First-principles data

Within DFT-r2SCAN, PX-phase lead titanate (ε_biax = -1.5% in the (110) plane) is found to have an electron band mass of 1.16 mₑ.

Within LAK, monoclinic NbVO5 (Cm) (ε_biax = +3% in the (001) plane) is found to have a harmonic average of the effective mass of holes over crystal directions of 2.221 mₑ.

Within MS2, rhombohedral GeSi5C5Sn (R3) is found to have an electron band mass of 0.36 mₑ.

triclinic Si9Ge3N16 (P1) (ε_biax = -1.5% in the (100) plane) was studied in DFT-PBE, where its V/N equals 11.0 Å^3/atom.

Within SevenNet-l3i5 (machine-learned potential), monoclinic Hf3Zr3Ti2O16 (C2) (remark: without LO-TO splitting) is found to have a top zone-centre optical mode of 756 cm^-1.

tetragonal Ba2RuNbO6 (P4/mmm) (at 1.5 GPa) was studied in revPBE, where its net magnetization equals 0.00 μ_B/atom.

Within DFT-r2SCAN, monoclinic Al8As7Sb (Pm) ([010] axis strained uniaxially by -2.4%) is found to have a longest Sb–neighbour distance in the first coordination sphere of 2.634 Å and an average transverse strain of 0.556 %.

paraguanajuatite (bismuth selenide) (ε_biax = +2% in the (0001) plane) was studied in PBE+D3(BJ), where its frequency of the lowest Γ-point optical mode (negative values denote imaginary frequencies) equals 42.69 cm^-1.

orthorhombic NbW3Se8 (Imm2) (ε_biax = -2% in the (010) plane) was studied in PBE+D3(BJ), where its longest Se–neighbour distance in the first coordination sphere equals 2.566 Å and its lattice strain perpendicular to the (010) planes equals 0.743 %.

Within GLLB-SC, trigonal InGaAlP3 (P3m1) (+2.4% shear deformation between [1-100] and [0001]) is found to have an electron band mass of 0.14 mₑ.

orthorhombic CrMn2Ni3P3 (Amm2) was studied in PET-OMat-S (machine-learned potential), where its bulk modulus B equals 142 GPa.

As measured, Fe (Im-3m) has a longitudinal speed of sound of 5950 m/s (polycrystal, electrolytic), a transverse speed of sound of 3.2 km/s (isotropic average) and a Debye temperature of 453 K (calorimetric, heat capacity Debye fit). As measured, Fe (α, Im-3m) has a Poisson's ratio of 0.28 (293 K). cubic iron (Fm-3m) was studied in DFT-PBE (remark: doubtful), where its elastic stiffness coefficient c44 equals 241.9 GPa, its Poisson's ratio (Hill) equals 0.249, its polycrystalline longitudinal sound velocity equals 7.571 km s⁻¹, its polycrystalline transverse sound velocity equals 4.379 km s⁻¹ and its Debye temperature ΘD from the average sound velocity equals 664.2 K.

tetragonal MnFe2Ga (I4/mmm) (ε_biax = +1.5% in the (001) plane) was studied in MACE-MPA-0 (machine-learned potential), where its total energy per atom referenced to zero strain equals 1.369 meV per atom and its mean in-plane stress (negative in compression) equals 1.325 GPa.

trigonal PbBeS2 (P3m1) was studied in DFT (LDA), where its harmonic average of the effective mass of holes over crystal directions equals 0.531 mₑ.

Within DFT (LDA), trigonal WMo2N3 (P-3m1) is found to have an average DOS within approximately ±0.4 eV of the Fermi level of 0.452 states/eV per atom.

Within DFT-PBE, monoclinic SnZn6SeTe6 (Cm) is found to have a V/N of 28.7 Å^3/atom.

Within DFT-PBEsol, rhombohedral titanium trifluoride (R-3c) (cell parameters taken from InF3) is found to have a net magnetization of 0.25 μ_B/atom.

Within MACE-MPA-0 (machine-learned potential), BaSrCaMgSn2O8 (P3m1) is found to have a frequency of the lowest Γ-point optical mode (negative values denote imaginary frequencies) of -178.4 cm^-1.

Within SevenNet-0 (machine-learned potential), a sheet of WMoS4 (+3% uniaxial strain in its plane, at right angles to a shortest lattice vector, other dimensions held) is found to have a total energy per atom referenced to zero strain of 8.898 meV per atom and a uniaxial stress as force per unit width (positive for tension) of 3.185 N/m.

monoclinic ScGaN2 (C2/m) was studied in PET-OMAD-S (machine-learned potential), where its V/N equals 10.4 Å^3/atom.

Within DFT-PBEsol, trigonal CuGaSSe (P3m1) ([0001] axis strained uniaxially by +1.5%) is found to have a unit cell dimension a of 3.834 Å, a unit-cell parameter c of 6.397 Å, a volumetric mass density of 4.981 g/cm^3, a nearest-neighbor distance averaged over all atoms of 2.306 Å, a distance from selenium to the closest atom in its first coordination shell of 2.350 Å and a longest Se–neighbour distance in the first coordination sphere of 2.351 Å.

Within DFT-PBEsol, TiSi3C4 (P3m1) (at 1.5 GPa) is found to have a unit cell dimension a of 3.113 Å, a unit-cell parameter c of 20.68 Å, a volumetric mass density of 3.448 g/cm^3, a nearest-neighbor distance averaged over all atoms of 1.904 Å, a distance from titanium to the closest atom in its first coordination shell of 1.958 Å and a longest Ti–neighbour distance in the first coordination sphere of 2.067 Å.

trigonal GaAlAs2 (P3m1) (ε_biax = -1.6% in the (0001) plane) was studied in PET-OMat-S (machine-learned potential) (remark: without LO-TO splitting), where its top zone-centre optical mode equals 358 cm^-1.

Within DFT-r2SCAN, HfTiVN3 (P3m1) (-1.6% biaxial strain in the (10-10) plane) (remark: doubtful) is found to have a total energy per atom referenced to zero strain of 9.487 meV per atom.